First-principles data

diamond cubic Si in Fd-3m, Cl on Si's site, charge 0, spin 1/2, about C1 symmetry, nucleus: Si with 3 Si at 2.30 to 2.31 Å, 4.35 Å from the atom with the most spin by r²SCAN on HSE06 geometries (remark: may be spin-contaminated; rough, as it's sensitive to the k-mesh; the isotropic part lacks core polarization) → Si-29 contact hyperfine constant -200 MHz, anisotropic ²⁹Si hyperfine constant b (A∥ = a + 2b) -50.3 MHz
4H-SiC in P6_3mc, substitutional magnesium on the silicon site paired with substitutional oxygen on the carbon site, 4H polytype, charge +1, spin 1/2, on the hexagonal site of C and the quasi-cubic site of Si, about C1 symmetry, nucleus: Si with 4 C at 1.86 to 1.90 Å, 1.86 Å from the atom with the most spin by PBEsol on HSE06 geometries (remark: the isotropic part lacks core polarization) → Si-29 contact hyperfine constant 14.7 MHz, anisotropic ²⁹Si hyperfine constant b (A∥ = a + 2b) -0.57 MHz